{"formula": "Sm4MgGa6Al6", "sg": "Im-3m", "xc": "DFT-r2SCAN", "αV/3 at room temperature (r2SCAN, full QHA) [×10⁻⁶ K⁻¹]": 16.3, "absolute ratio of negative- to positive-Grüneisen mode contributions to thermal expansion at room temperature, calculated with r²SCAN [%]": 0.00, "thermal pressure coefficient αK_T in the Dulong–Petit limit from r2SCAN [MPa/K]": 3.41}